Compound	Space group	Case	Functional	Remark	Result
rhodium	Fm-3m, No. 225	isolated 0.19 nm thick (100) slab, 1-atom-thick layer	r2SCAN	this method missed its lab check on elements' work functions; magnetic here, unlike the bulk, perhaps spuriously	electron work function 5.30 eV
nickel monosilicide	Pnma, No. 62	isolated 0.17 nm thick (010) slab, 1-atom-thick layer	RPBE on rescaled r2SCAN geometries	this method missed its lab check on elements' work functions; as cut, the layer is separate chains rather than a bonded sheet; partly reconstructed from the ideal cut	electron work function 4.67 eV
platinum	Fm-3m, No. 225	freestanding 1.95-nm-diameter nanowire oriented along the [110] direction, 55 atoms per period	RPBE on rescaled PBEsol geometries	this method missed its lab check on elements' work functions	electron work function 5.43 eV
initially bare Ir(111), after adsorbing 5.2 F per nm²	-	0.76 nm² cell	rev-vdW-DF2//r2SCAN+rVV10	r2SCAN+rVV10 missed its lab check on level shifts	φ 7.15 eV; Φ(modified) − Φ(unmodified) 1.38 eV
Mo2N	I41/amd	free-standing 0.59 nm diameter [001] nanowire, 18 atoms per repeat, as Mo12N6	PBEsol on rescaled r2SCAN geometries	this method missed its lab check on elements' work functions; counted from a Fermi level inside its gap	electron work function 3.76 eV
cobalt aluminide	Pm-3m, No. 221	freestanding 0.93-nm-diameter nanowire oriented along the [110] direction, Al<sub>12</sub>Co<sub>12</sub> per period, 24 atoms in total	RPBE on rescaled PBEsol geometries	this method missed its lab check on elements' work functions	electron work function 4.13 eV
H-covered Al(100) at a coverage of 25.1 H atoms/nm², starting from the clean surface	-	surface area of 1.27 nm² per cell	rev-vdW-DF2//r2SCAN+rVV10	a rebuilt layer, which a real surface needn't reach; r2SCAN+rVV10 missed its lab check on level shifts	φ 4.49 eV; Φ(modified) − Φ(unmodified) 0.05 eV
an adlayer of SiCl on Si-terminated HfSi(210) (axes b < c < a)	-	1.07 nm² cell	rev-vdW-DF2	-	Φ(θ = 6.5 nm⁻²) 5.15 eV; average net Bader charge on each adsorbate at 6.5 nm^-2 -0.33 e; Φ(θ = 9.4 nm⁻²) 5.63 eV; average net Bader charge on each adsorbate at 9.4 nm^-2 -0.24 e; Φ(θ = 11.2 nm⁻²) 5.48 eV; average net Bader charge on each adsorbate at 11.2 nm^-2 -0.19 e
ruthenium aluminide	Pm-3m, No. 221	isolated 2.95 nm thick (110) slab, 14 monolayers	RPBE on rescaled r2SCAN geometries	this method missed its lab check on elements' work functions	electron work function 4.59 eV
epitaxial V film lattice-matched in plane to the bare TiC(100) substrate	-	film thickness of 2 monolayers	r2SCAN+rVV10	-	E<sub>vac</sub> − E<sub>F</sub> 3.65 eV; d<sub>min</sub>(first layer–C_sub) 1.97 angstrom; net Bader charge per atom of the first layer 0.36 e; magnitude of the Hirshfeld spin population N↑ − N↓ per atom in the top layer 1.84 μ_B; d-band center of the top layer relative to the Fermi level 0.92 eV
initially bare TiN(100), after adsorbing 5.6 Cl per nm²	-	0.71 nm² cell	r2SCAN+rVV10	-	φ 5.92 eV; Φ(modified) − Φ(unmodified) 3.12 eV
W	Im-3m	free-standing 1.19 nm diameter [111] nanowire, 19 atoms per repeat	PBEsol on rescaled r2SCAN geometries	this method missed its lab check on elements' work functions	electron work function 4.64 eV